Relaxed structures from a DFT study of Pd on Nb's site at the 1/2⟨111⟩ edge dislocation in Nb (Im-3m)

They can include metastable forms and reference structures, such as a clean host or a free molecule. Learned potentials proposed many of the starting structures, and made any amorphous part.

The defect in the dipole's cell (Nb413Pd), relaxed in PBEsol with the first 233 atoms held:
414
Lattice="32.6508 0 0 0.5205 27.8185 -2.6723 0 0 8.0168" pbc="T T T"
Nb 3.41 17.716 -1.375
Nb 6.192 17.789 -1.361
Nb 11.879 22.409 -1.353
Nb 14.924 26.809 -1.356
Nb 11.954 26.943 -1.353
Nb 9.033 27.004 -1.351
Nb 8.995 17.804 -1.336
Nb 11.789 17.762 -1.32
Nb 3.279 22.367 -1.34
Nb 6.155 22.422 -1.344
Nb 9.017 22.437 -1.348
Nb 3.171 26.859 -1.346
Nb 6.121 26.969 -1.348
Nb 3.302 5.685 -0.053
Nb 6.39 5.885 -0.086
Nb 30.233 0.993 -0.014
Nb 0.581 1.146 -0.026
Nb 15.481 1.141 0.003
Nb 3.584 1.307 -0.032
Nb 12.477 1.31 0.004
Nb 6.557 1.438 -0.029
Nb 9.505 1.443 -0.002
Nb 21.5 5.403 -0.008
Nb 24.36 5.384 -0.013
Nb 27.224 5.407 -0.016
Nb 18.624 5.462 0.002
Nb 30.104 5.469 -0.021
Nb 0.351 5.561 -0.037
Nb 15.724 5.557 0.021
Nb 12.765 5.692 0.037
Nb 16.091 10.279 -0.03
Nb 32.67 10.267 0.012
Nb 2.693 10.448 0
Nb 13.425 10.468 -0.014
Nb 5.356 10.669 -0.003
Nb 10.761 10.688 -0.009
Nb 8.059 10.792 -0.005
Nb 2.559 15.285 -0.034
Nb 13.566 15.306 0.016
Nb 5.293 15.411 -0.029
Nb 10.831 15.423 0.014
Nb 8.061 15.461 -0.008
Nb 5.227 20.105 -0.019
Nb 8.063 20.132 -0.009
Nb 10.899 20.116 -0.001
Nb 2.25 24.59 0.007
Nb 13.863 24.626 -0.031
Nb 5.172 24.683 -0.001
Nb 8.065 24.728 -0.011
Nb 10.952 24.707 -0.021
Nb 9.659 5.895 0.06
Nb 4.67 8.166 1.25
Nb 7.227 8.385 1.241
Nb 20.5 3.145 1.339
Nb 23.394 3.094 1.328
Nb 26.281 3.11 1.319
Nb 17.57 3.249 1.349
Nb 29.187 3.184 1.31
Nb 32.135 3.3 1.299
Nb 2.482 3.455 1.286
Nb 5.515 3.633 1.29
Nb 8.533 3.694 1.328
Nb 20.587 7.726 1.312
Nb 23.418 7.691 1.316
Nb 26.255 7.699 1.328
Nb 29.085 7.746 1.334
Nb 17.778 7.8 1.318
Nb 31.895 7.833 1.331
Nb 15.009 7.916 1.344
Nb 2.006 7.959 1.305
Nb 1.711 12.812 1.332
Nb 4.395 12.996 1.317
Nb 12.624 12.958 1.338
Nb 7.131 13.103 1.322
Nb 9.905 13.091 1.343
Nb 4.333 17.747 1.3
Nb 7.125 17.8 1.319
Nb 9.928 17.796 1.343
Nb 4.239 22.39 1.33
Nb 7.11 22.431 1.327
Nb 9.97 22.432 1.323
Nb 12.837 22.391 1.317
Nb 1.178 26.762 1.334
Nb 4.16 26.903 1.324
Nb 12.938 26.906 1.319
Nb 7.095 26.991 1.324
Nb 10.002 26.994 1.32
Nb 14.587 3.4 1.363
Nb 11.556 3.588 1.361
Nb 12.324 8.103 1.392
Nb 9.76 8.363 1.449
Nb 12.713 17.734 1.354
Nb 1.583 1.199 2.643
Nb 4.579 1.356 2.639
Nb 7.54 1.46 2.65
Nb 31.067 5.497 2.647
Nb 1.327 5.598 2.631
Nb 4.307 5.744 2.611
Nb 7.445 5.911 2.619
Nb 16.988 10.227 2.637
Nb 3.465 15.334 2.638
Nb 6.213 15.436 2.649
Nb 3.344 20.066 2.65
Nb 11.918 24.685 2.648
Nb 31.23 1.042 2.654
Nb 16.484 1.085 2.673
Nb 13.477 1.254 2.675
Nb 10.491 1.409 2.674
Nb 19.585 5.438 2.669
Nb 22.454 5.392 2.662
Nb 25.314 5.388 2.658
Nb 28.182 5.424 2.655
Nb 16.697 5.521 2.687
Nb 13.761 5.641 2.702
Nb 10.708 5.841 2.738
Nb 0.913 10.322 2.68
Nb 14.311 10.4 2.653
Nb 3.578 10.52 2.668
Nb 11.655 10.622 2.663
Nb 6.257 10.727 2.669
Nb 8.96 10.781 2.669
Nb 11.748 15.392 2.689
Nb 8.987 15.458 2.673
Nb 6.172 20.118 2.656
Nb 9.008 20.131 2.667
Nb 11.842 20.102 2.672
Nb 3.228 24.626 2.676
Nb 6.139 24.705 2.668
Nb 9.026 24.729 2.659
Nb 5.519 8.267 3.889
Nb 21.468 3.121 4.008
Nb 24.356 3.092 3.997
Nb 27.246 3.13 3.988
Nb 18.552 3.208 4.018
Nb 30.165 3.218 3.98
Nb 0.478 3.348 3.967
Nb 15.587 3.345 4.031
Nb 3.492 3.516 3.958
Nb 12.568 3.525 4.036
Nb 6.523 3.672 3.973
Nb 9.539 3.677 4.014
Nb 21.529 7.71 3.985
Nb 24.364 7.689 3.992
Nb 27.2 7.711 4.003
Nb 18.711 7.77 3.987
Nb 30.025 7.771 4.008
Nb 0.172 7.871 3.996
Nb 15.926 7.873 4.006
Nb 2.905 8.016 3.965
Nb 13.208 8.029 4.043
Nb 8.07 8.384 3.988
Nb 2.602 12.876 4
Nb 13.518 12.897 4.004
Nb 5.299 13.046 3.986
Nb 8.057 13.111 4.001
Nb 10.819 13.059 4.019
Nb 5.261 17.772 3.977
Nb 8.06 17.805 4
Nb 10.86 17.782 4.021
Nb 5.198 22.408 4.001
Nb 8.063 22.436 3.999
Nb 10.923 22.423 3.994
Nb 2.176 26.812 4.002
Nb 5.144 26.94 3.997
Nb 13.928 26.86 3.991
Nb 8.065 27.003 3.995
Nb 10.976 26.972 3.992
Nb 10.613 8.295 4.126
Nb 17.484 1.03 5.343
Nb 32.231 1.093 5.322
Nb 14.479 1.197 5.348
Nb 2.585 1.254 5.315
Nb 5.571 1.402 5.312
Nb 11.483 1.362 5.349
Nb 8.523 1.462 5.334
Nb 20.543 5.418 5.339
Nb 23.407 5.386 5.333
Nb 26.268 5.395 5.329
Nb 29.142 5.445 5.326
Nb 32.032 5.528 5.313
Nb 2.31 5.639 5.299
Nb 5.342 5.82 5.266
Nb 15.199 10.337 5.321
Nb 1.804 10.383 5.349
Nb 12.541 10.544 5.335
Nb 4.464 10.599 5.34
Nb 9.86 10.743 5.339
Nb 7.158 10.771 5.339
Nb 4.376 15.377 5.312
Nb 7.136 15.454 5.328
Nb 4.285 20.088 5.324
Nb 7.117 20.128 5.332
Nb 9.954 20.126 5.343
Nb 12.782 20.083 5.344
Nb 4.203 24.656 5.346
Nb 7.102 24.72 5.337
Nb 9.988 24.722 5.328
Nb 12.888 24.658 5.317
Nb 17.661 5.49 5.352
Nb 14.746 5.596 5.37
Nb 11.752 5.76 5.393
Nb 8.58 5.912 5.356
Nb 31.768 10.217 5.36
Nb 9.91 15.445 5.353
Nb 12.66 15.353 5.362
Nb 31.147 3.257 6.648
Nb 1.477 3.4 6.634
Nb 4.504 3.579 6.631
Nb 3.794 8.084 6.621
Nb 6.368 8.347 6.551
Nb 22.432 3.104 6.676
Nb 25.318 3.097 6.667
Nb 19.529 3.174 6.687
Nb 28.215 3.155 6.657
Nb 16.581 3.294 6.699
Nb 13.58 3.459 6.709
Nb 10.547 3.64 6.699
Nb 7.53 3.692 6.659
Nb 19.647 7.746 6.658
Nb 22.473 7.699 6.658
Nb 25.31 7.691 6.669
Nb 28.143 7.726 6.677
Nb 16.848 7.834 6.669
Nb 30.961 7.8 6.679
Nb 1.093 7.912 6.66
Nb 14.101 7.968 6.701
Nb 8.903 8.386 6.742
Nb 14.409 12.833 6.669
Nb 3.497 12.938 6.667
Nb 11.725 13.014 6.689
Nb 6.211 13.083 6.66
Nb 8.982 13.107 6.681
Nb 11.458 8.194 6.768
Nb 25.279 17.041 -1.364
Nb 27.966 17.23 -1.362
Nb 30.639 17.425 -1.371
Nb 0.67 17.586 -1.378
Nb 23.835 21.836 -1.356
Nb 20.631 22.087 -1.391
Nb 17.652 22.244 -1.382
Nb 14.754 22.342 -1.363
Nb 20.94 26.464 -1.364
Nb 17.935 26.643 -1.361
Nb 22.562 17.1 -1.347
Nb 19.915 17.319 -1.337
Nb 17.245 17.505 -1.33
Nb 14.543 17.657 -1.318
Nb 27.118 21.996 -1.298
Nb 30.133 22.173 -1.321
Nb 33.044 22.282 -1.332
Nb 23.894 26.341 -1.349
Nb 26.83 26.393 -1.326
Nb 29.817 26.551 -1.327
Nb 32.828 26.713 -1.334
Nb 21.837 19.599 -0.111
Nb 24.352 0.808 -0.008
Nb 21.445 0.851 -0.004
Nb 27.265 0.866 -0.01
Nb 18.486 0.977 -0.003
Nb 21.574 10.05 -0.038
Nb 24.371 10.019 -0.018
Nb 27.17 10.045 0.005
Nb 18.807 10.141 -0.041
Nb 29.943 10.133 0.015
Nb 24.379 14.719 -0.019
Nb 21.629 14.793 -0.028
Nb 27.133 14.779 -0.008
Nb 29.834 14.936 -0.02
Nb 18.933 14.957 -0.011
Nb 16.259 15.137 0.004
Nb 32.512 15.114 -0.028
Pd 24.387 19.266 -0.022
Nb 19.225 19.826 -0.037
Nb 29.546 19.797 0.008
Nb 32.259 19.935 -0.018
Nb 2.406 20.038 -0.024
Nb 16.512 19.963 -0.009
Nb 13.717 20.06 -0.001
Nb 22.88 24.11 -0.038
Nb 25.874 24.097 0.015
Nb 19.833 24.318 -0.048
Nb 28.919 24.286 0.025
Nb 16.819 24.5 -0.043
Nb 31.936 24.462 0.019
Nb 26.937 19.574 0.08
Nb 20.692 12.449 1.295
Nb 23.449 12.372 1.308
Nb 26.222 12.383 1.334
Nb 28.974 12.476 1.341
Nb 17.98 12.592 1.305
Nb 31.682 12.632 1.338
Nb 15.301 12.771 1.319
Nb 23.486 17.051 1.327
Nb 26.204 17.086 1.31
Nb 20.803 17.253 1.328
Nb 28.856 17.294 1.304
Nb 18.134 17.45 1.341
Nb 31.529 17.479 1.301
Nb 1.58 17.634 1.294
Nb 24.902 21.833 1.318
Nb 21.635 22.018 1.269
Nb 18.625 22.204 1.295
Nb 1.358 22.312 1.337
Nb 15.718 22.314 1.306
Nb 24.87 26.337 1.333
Nb 21.93 26.412 1.311
Nb 27.819 26.439 1.349
Nb 18.937 26.587 1.309
Nb 30.817 26.604 1.342
Nb 15.924 26.758 1.313
Nb 15.454 17.611 1.352
Nb 28.121 22.059 1.364
Nb 31.106 22.213 1.355
Nb 22.705 19.496 2.489
Nb 22.502 10.032 2.64
Nb 19.722 10.1 2.631
Nb 30.728 14.994 2.649
Nb 0.757 15.172 2.642
Nb 20.126 19.752 2.612
Nb 0.54 19.971 2.648
Nb 20.851 24.241 2.632
Nb 17.82 24.443 2.627
Nb 14.842 24.591 2.639
Nb 22.418 0.825 2.669
Nb 25.318 0.816 2.661
Nb 19.479 0.927 2.668
Nb 28.246 0.902 2.66
Nb 25.304 10.019 2.662
Nb 28.099 10.065 2.681
Nb 30.859 10.172 2.687
Nb 22.527 14.731 2.655
Nb 25.296 14.724 2.658
Nb 28.05 14.81 2.664
Nb 19.823 14.894 2.656
Nb 17.149 15.075 2.671
Nb 14.467 15.253 2.685
Nb 25.232 19.409 2.737
Nb 27.769 19.64 2.709
Nb 30.437 19.845 2.675
Nb 17.42 19.925 2.659
Nb 14.65 20.031 2.672
Nb 23.882 24.092 2.654
Nb 26.893 24.158 2.687
Nb 29.928 24.347 2.699
Nb 32.93 24.509 2.687
Nb 22.736 21.917 3.944
Nb 21.605 12.41 3.97
Nb 24.374 12.365 3.989
Nb 27.146 12.402 4.011
Nb 18.877 12.538 3.974
Nb 29.881 12.523 4.014
Nb 16.192 12.709 3.986
Nb 32.576 12.691 4.009
Nb 24.382 17.036 3.99
Nb 21.691 17.174 4
Nb 27.076 17.155 3.981
Nb 19.027 17.385 4.007
Nb 29.745 17.359 3.978
Nb 32.419 17.535 3.968
Nb 16.356 17.561 4.021
Nb 2.491 17.677 3.967
Nb 13.632 17.697 4.027
Nb 26.012 21.901 4.042
Nb 19.632 22.144 3.967
Nb 29.123 22.114 4.023
Nb 32.078 22.248 4.015
Nb 2.319 22.342 4.005
Nb 16.682 22.279 3.975
Nb 13.794 22.369 3.987
Nb 22.912 26.369 3.987
Nb 25.851 26.356 4.014
Nb 19.937 26.529 3.979
Nb 28.818 26.498 4.021
Nb 16.928 26.702 3.984
Nb 31.824 26.66 4.013
Nb 23.545 19.416 5.235
Nb 23.385 0.811 5.338
Nb 26.288 0.836 5.333
Nb 20.465 0.886 5.339
Nb 29.236 0.946 5.332
Nb 23.438 10.02 5.319
Nb 26.24 10.03 5.342
Nb 20.646 10.071 5.305
Nb 17.894 10.181 5.307
Nb 23.46 14.729 5.321
Nb 26.232 14.721 5.324
Nb 20.713 14.827 5.318
Nb 28.943 14.874 5.328
Nb 18.041 15.016 5.339
Nb 31.62 15.053 5.319
Nb 1.655 15.231 5.312
Nb 21.009 19.67 5.28
Nb 18.335 19.873 5.312
Nb 31.35 19.897 5.33
Nb 1.472 20.007 5.319
Nb 15.58 19.998 5.343
Nb 24.873 24.086 5.34
Nb 21.861 24.18 5.308
Nb 18.825 24.382 5.294
Nb 15.827 24.547 5.306
Nb 29.026 10.093 5.358
Nb 15.365 15.195 5.352
Nb 28.648 19.723 5.376
Nb 27.903 24.213 5.363
Nb 30.934 24.406 5.367
Nb 1.267 24.553 5.354
Nb 26.071 19.478 5.49
Nb 22.527 12.389 6.646
Nb 19.781 12.489 6.645
Nb 25.299 12.369 6.671
Nb 28.061 12.439 6.687
Nb 17.083 12.649 6.655
Nb 30.783 12.576 6.686
Nb 0.817 12.753 6.679

The defect in the dipole's cell (Nb413Pd), relaxed in PBEsol with the first 234 atoms held:
414
Lattice="32.6508 0 0 0.5205 27.8185 -2.6723 0 0 8.0168" pbc="T T T"
Nb 6.192 17.789 -1.361
Nb 11.879 22.409 -1.353
Nb 14.924 26.809 -1.356
Nb 11.954 26.943 -1.353
Nb 9.033 27.004 -1.351
Nb 8.995 17.804 -1.336
Nb 11.789 17.762 -1.32
Nb 6.155 22.422 -1.344
Nb 9.017 22.437 -1.348
Nb 3.171 26.859 -1.346
Nb 6.121 26.969 -1.348
Nb 3.302 5.685 -0.053
Nb 6.39 5.885 -0.086
Nb 18.482 0.978 -0.004
Nb 0.581 1.146 -0.026
Nb 15.481 1.141 0.003
Nb 3.584 1.307 -0.032
Nb 12.477 1.31 0.004
Nb 6.557 1.438 -0.029
Nb 9.505 1.443 -0.002
Nb 21.5 5.403 -0.008
Nb 24.36 5.384 -0.013
Nb 27.224 5.407 -0.016
Nb 18.624 5.462 0.002
Nb 30.104 5.469 -0.021
Nb 0.351 5.561 -0.037
Nb 15.724 5.557 0.021
Nb 12.765 5.692 0.037
Nb 16.091 10.279 -0.03
Nb 32.67 10.267 0.012
Nb 2.693 10.448 0
Nb 13.425 10.468 -0.014
Nb 5.356 10.669 -0.003
Nb 10.761 10.688 -0.009
Nb 8.059 10.792 -0.005
Nb 13.566 15.306 0.016
Nb 5.293 15.411 -0.029
Nb 10.831 15.423 0.014
Nb 8.061 15.461 -0.008
Nb 5.227 20.105 -0.019
Nb 8.063 20.132 -0.009
Nb 10.899 20.116 -0.001
Nb 13.72 20.061 -0.001
Nb 13.863 24.626 -0.031
Nb 5.172 24.683 -0.001
Nb 8.065 24.728 -0.011
Nb 10.952 24.707 -0.021
Nb 9.659 5.895 0.06
Nb 4.67 8.166 1.25
Nb 7.227 8.385 1.241
Nb 20.5 3.145 1.339
Nb 23.394 3.094 1.328
Nb 26.281 3.11 1.319
Nb 17.57 3.249 1.349
Nb 29.187 3.184 1.31
Nb 32.135 3.3 1.299
Nb 2.482 3.455 1.286
Nb 5.515 3.633 1.29
Nb 8.533 3.694 1.328
Nb 20.587 7.726 1.312
Nb 23.418 7.691 1.316
Nb 26.255 7.699 1.328
Nb 29.085 7.746 1.334
Nb 17.778 7.8 1.318
Nb 31.895 7.833 1.331
Nb 15.009 7.916 1.344
Nb 2.006 7.959 1.305
Nb 15.299 12.77 1.318
Nb 4.395 12.996 1.317
Nb 12.624 12.958 1.338
Nb 7.131 13.103 1.322
Nb 9.905 13.091 1.343
Nb 4.333 17.747 1.3
Nb 7.125 17.8 1.319
Nb 9.928 17.796 1.343
Nb 4.239 22.39 1.33
Nb 7.11 22.431 1.327
Nb 9.97 22.432 1.323
Nb 12.837 22.391 1.317
Nb 1.178 26.762 1.334
Nb 15.924 26.755 1.314
Nb 4.16 26.903 1.324
Nb 12.938 26.906 1.319
Nb 7.095 26.991 1.324
Nb 10.002 26.994 1.32
Nb 14.587 3.4 1.363
Nb 11.556 3.588 1.361
Nb 12.324 8.103 1.392
Nb 9.76 8.363 1.449
Nb 12.713 17.734 1.354
Nb 1.583 1.199 2.643
Nb 4.579 1.356 2.639
Nb 7.54 1.46 2.65
Nb 31.067 5.497 2.647
Nb 1.327 5.598 2.631
Nb 4.307 5.744 2.611
Nb 7.445 5.911 2.619
Nb 16.988 10.227 2.637
Nb 3.465 15.334 2.638
Nb 6.213 15.436 2.649
Nb 14.843 24.587 2.638
Nb 11.918 24.685 2.648
Nb 31.23 1.042 2.654
Nb 16.484 1.085 2.673
Nb 13.477 1.254 2.675
Nb 10.491 1.409 2.674
Nb 19.585 5.438 2.669
Nb 22.454 5.392 2.662
Nb 25.314 5.388 2.658
Nb 28.182 5.424 2.655
Nb 16.697 5.521 2.687
Nb 13.761 5.641 2.702
Nb 10.708 5.841 2.738
Nb 0.913 10.322 2.68
Nb 14.311 10.4 2.653
Nb 3.578 10.52 2.668
Nb 11.655 10.622 2.663
Nb 6.257 10.727 2.669
Nb 8.96 10.781 2.669
Nb 14.467 15.253 2.684
Nb 11.748 15.392 2.689
Nb 8.987 15.458 2.673
Nb 6.172 20.118 2.656
Nb 9.008 20.131 2.667
Nb 11.842 20.102 2.672
Nb 3.228 24.626 2.676
Nb 6.139 24.705 2.668
Nb 9.026 24.729 2.659
Nb 5.519 8.267 3.889
Nb 21.468 3.121 4.008
Nb 24.356 3.092 3.997
Nb 27.246 3.13 3.988
Nb 18.552 3.208 4.018
Nb 30.165 3.218 3.98
Nb 0.478 3.348 3.967
Nb 15.587 3.345 4.031
Nb 3.492 3.516 3.958
Nb 12.568 3.525 4.036
Nb 6.523 3.672 3.973
Nb 9.539 3.677 4.014
Nb 21.529 7.71 3.985
Nb 24.364 7.689 3.992
Nb 27.2 7.711 4.003
Nb 18.711 7.77 3.987
Nb 30.025 7.771 4.008
Nb 0.172 7.871 3.996
Nb 15.926 7.873 4.006
Nb 2.905 8.016 3.965
Nb 13.208 8.029 4.043
Nb 8.07 8.384 3.988
Nb 2.602 12.876 4
Nb 13.518 12.897 4.004
Nb 5.299 13.046 3.986
Nb 8.057 13.111 4.001
Nb 10.819 13.059 4.019
Nb 13.632 17.699 4.026
Nb 5.261 17.772 3.977
Nb 8.06 17.805 4
Nb 10.86 17.782 4.021
Nb 5.198 22.408 4.001
Nb 8.063 22.436 3.999
Nb 10.923 22.423 3.994
Nb 13.797 22.369 3.985
Nb 2.176 26.812 4.002
Nb 5.144 26.94 3.997
Nb 13.928 26.86 3.991
Nb 8.065 27.003 3.995
Nb 10.976 26.972 3.992
Nb 10.613 8.295 4.126
Nb 17.484 1.03 5.343
Nb 32.231 1.093 5.322
Nb 14.479 1.197 5.348
Nb 2.585 1.254 5.315
Nb 5.571 1.402 5.312
Nb 11.483 1.362 5.349
Nb 8.523 1.462 5.334
Nb 20.543 5.418 5.339
Nb 23.407 5.386 5.333
Nb 26.268 5.395 5.329
Nb 29.142 5.445 5.326
Nb 32.032 5.528 5.313
Nb 2.31 5.639 5.299
Nb 5.342 5.82 5.266
Nb 17.893 10.18 5.306
Nb 15.199 10.337 5.321
Nb 1.804 10.383 5.349
Nb 12.541 10.544 5.335
Nb 4.464 10.599 5.34
Nb 9.86 10.743 5.339
Nb 7.158 10.771 5.339
Nb 4.376 15.377 5.312
Nb 7.136 15.454 5.328
Nb 4.285 20.088 5.324
Nb 7.117 20.128 5.332
Nb 9.954 20.126 5.343
Nb 12.782 20.083 5.344
Nb 4.203 24.656 5.346
Nb 7.102 24.72 5.337
Nb 9.988 24.722 5.328
Nb 12.888 24.658 5.317
Nb 17.661 5.49 5.352
Nb 14.746 5.596 5.37
Nb 11.752 5.76 5.393
Nb 8.58 5.912 5.356
Nb 9.91 15.445 5.353
Nb 12.66 15.353 5.362
Nb 31.147 3.257 6.648
Nb 1.477 3.4 6.634
Nb 4.504 3.579 6.631
Nb 3.794 8.084 6.621
Nb 6.368 8.347 6.551
Nb 22.432 3.104 6.676
Nb 25.318 3.097 6.667
Nb 19.529 3.174 6.687
Nb 28.215 3.155 6.657
Nb 16.581 3.294 6.699
Nb 13.58 3.459 6.709
Nb 10.547 3.64 6.699
Nb 7.53 3.692 6.659
Nb 19.647 7.746 6.658
Nb 22.473 7.699 6.658
Nb 25.31 7.691 6.669
Nb 28.143 7.726 6.677
Nb 16.848 7.834 6.669
Nb 30.961 7.8 6.679
Nb 1.093 7.912 6.66
Nb 14.101 7.968 6.701
Nb 8.903 8.386 6.742
Nb 14.409 12.833 6.669
Nb 3.497 12.938 6.667
Nb 11.725 13.014 6.689
Nb 6.211 13.083 6.66
Nb 8.982 13.107 6.681
Nb 11.458 8.194 6.768
Nb 25.292 17.043 -1.352
Nb 27.982 17.199 -1.36
Nb 30.646 17.414 -1.367
Nb 0.676 17.585 -1.378
Nb 3.412 17.715 -1.376
Nb 23.74 21.887 -1.387
Nb 20.612 22.094 -1.384
Nb 17.65 22.238 -1.374
Nb 14.755 22.34 -1.362
Nb 23.894 26.35 -1.36
Nb 20.93 26.482 -1.369
Nb 17.926 26.648 -1.363
Nb 22.599 17.133 -1.345
Nb 19.925 17.326 -1.341
Nb 17.258 17.508 -1.328
Nb 14.549 17.657 -1.32
Nb 27.014 21.937 -1.296
Nb 30.099 22.158 -1.323
Nb 33.043 22.285 -1.333
Nb 3.28 22.37 -1.342
Nb 26.834 26.378 -1.334
Nb 29.81 26.543 -1.328
Nb 32.821 26.71 -1.335
Nb 24.425 19.412 -0.075
Nb 21.887 19.599 -0.09
Nb 19.819 24.328 -0.053
Nb 24.357 0.807 -0.013
Nb 21.446 0.856 -0.009
Nb 27.266 0.861 -0.016
Nb 30.227 0.988 -0.017
Nb 21.572 10.049 -0.035
Nb 24.369 10.016 -0.017
Nb 27.169 10.045 0.005
Nb 18.806 10.14 -0.039
Nb 29.944 10.127 0.016
Nb 24.379 14.722 -0.016
Nb 27.144 14.748 -0.014
Nb 21.62 14.788 -0.026
Nb 29.844 14.924 -0.015
Nb 18.938 14.96 -0.009
Nb 16.262 15.138 0.003
Nb 32.518 15.108 -0.026
Nb 2.56 15.284 -0.034
Nb 19.246 19.82 -0.042
Nb 29.555 19.778 0.023
Nb 32.276 19.94 -0.019
Nb 2.409 20.041 -0.027
Nb 16.509 19.958 -0.008
Nb 22.855 24.144 -0.035
Nb 25.863 24.101 -0.002
Nb 28.895 24.26 0.017
Nb 16.813 24.499 -0.044
Nb 31.922 24.455 0.018
Nb 2.248 24.593 0.005
Nb 26.963 19.523 0.149
Nb 23.446 12.375 1.311
Nb 26.219 12.381 1.337
Nb 20.691 12.452 1.303
Nb 28.972 12.474 1.348
Nb 17.979 12.594 1.307
Nb 31.682 12.629 1.341
Nb 1.711 12.812 1.332
Nb 23.469 17.073 1.328
Nb 26.187 17.07 1.312
Nb 20.814 17.259 1.334
Nb 28.868 17.282 1.314
Nb 18.147 17.449 1.339
Nb 31.543 17.478 1.301
Nb 1.582 17.633 1.294
Nb 24.882 21.842 1.347
Nb 21.626 22.029 1.272
Nb 18.626 22.201 1.285
Nb 31.102 22.215 1.347
Nb 1.356 22.318 1.336
Nb 15.717 22.308 1.304
Nb 24.876 26.338 1.322
Nb 21.929 26.424 1.303
Nb 27.818 26.427 1.342
Nb 18.932 26.59 1.308
Nb 30.813 26.599 1.341
Nb 15.455 17.611 1.351
Nb 28.101 22.037 1.378
Nb 22.729 19.544 2.548
Nb 22.502 10.034 2.64
Nb 19.723 10.106 2.632
Nb 22.539 14.763 2.65
Nb 0.76 15.17 2.643
Nb 20.135 19.768 2.624
Nb 3.346 20.067 2.648
Nb 23.868 24.092 2.636
Nb 20.826 24.267 2.621
Nb 17.807 24.45 2.624
Nb 22.421 0.829 2.664
Nb 25.324 0.815 2.659
Nb 19.477 0.932 2.666
Nb 28.246 0.898 2.658
Nb 25.302 10.022 2.663
Nb 28.097 10.066 2.683
Nb 30.858 10.173 2.689
Nb 25.296 14.723 2.663
Nb 28.041 14.816 2.668
Nb 19.832 14.904 2.659
Nb 30.734 14.989 2.652
Nb 17.155 15.08 2.671
Pd 25.281 19.276 2.68
Nb 27.834 19.63 2.741
Nb 30.462 19.849 2.675
Nb 17.439 19.919 2.656
Nb 0.54 19.977 2.651
Nb 14.653 20.029 2.67
Nb 26.862 24.12 2.69
Nb 29.912 24.334 2.695
Nb 32.923 24.508 2.686
Nb 22.624 21.976 3.942
Nb 21.604 12.419 3.973
Nb 24.369 12.366 3.991
Nb 27.14 12.403 4.015
Nb 18.879 12.542 3.975
Nb 29.882 12.517 4.016
Nb 16.193 12.712 3.987
Nb 32.578 12.689 4.01
Nb 24.395 17.033 4.002
Nb 27.11 17.121 3.987
Nb 21.706 17.201 4.001
Nb 29.758 17.35 3.977
Nb 19.033 17.394 4.009
Nb 32.435 17.532 3.973
Nb 16.361 17.561 4.02
Nb 2.497 17.677 3.966
Nb 25.935 21.84 4.018
Nb 29.107 22.107 4.035
Nb 19.599 22.159 3.96
Nb 2.32 22.344 4.006
Nb 16.683 22.277 3.972
Nb 32.076 22.254 4.024
Nb 25.852 26.345 4.005
Nb 22.916 26.381 3.979
Nb 19.933 26.536 3.978
Nb 28.808 26.478 4.016
Nb 16.922 26.705 3.983
Nb 31.814 26.654 4.01
Nb 23.598 19.46 5.169
Nb 23.392 0.812 5.336
Nb 26.292 0.832 5.329
Nb 20.465 0.89 5.338
Nb 29.232 0.939 5.329
Nb 23.433 10.023 5.319
Nb 26.235 10.027 5.342
Nb 20.643 10.071 5.306
Nb 23.44 14.713 5.335
Nb 26.214 14.738 5.338
Nb 20.725 14.846 5.327
Nb 28.956 14.853 5.338
Nb 18.045 15.019 5.339
Nb 31.626 15.049 5.321
Nb 1.657 15.228 5.313
Nb 21.027 19.69 5.267
Nb 18.341 19.878 5.323
Nb 31.356 19.893 5.342
Nb 1.475 20.01 5.318
Nb 15.583 19.996 5.34
Nb 24.87 24.084 5.328
Nb 21.843 24.194 5.303
Nb 18.81 24.392 5.295
Nb 15.824 24.547 5.306
Nb 29.022 10.093 5.359
Nb 31.767 10.217 5.359
Nb 15.366 15.198 5.352
Nb 26.123 19.428 5.438
Nb 28.664 19.701 5.369
Nb 27.886 24.196 5.361
Nb 30.92 24.396 5.368
Nb 1.263 24.553 5.355
Nb 22.521 12.388 6.65
Nb 19.781 12.493 6.646
Nb 25.295 12.368 6.672
Nb 28.061 12.43 6.691
Nb 30.785 12.57 6.688
Nb 0.819 12.749 6.68
Nb 17.085 12.651 6.655
